compound & space group & functional & closest approach in energy of the top valence band to the next lower band around the VBM [eV] & smallest principal effective mass of holes [m_0] & energy separation to the next band at the valence band maximum [eV] & splitting between the spin-up and spin-down conduction band minima [eV] & splitting between the spin-up and spin-down valence band maxima [eV] & mean in-plane effective mass of electrons me* [m_0] \\
\hline
rhombohedral CdGa2Se4 & R-3m, rhombohedral & r2SCAN+D4 & 0.00 & 0.97 & 0.33 & 0.00 & 0.00 & 0.12 \\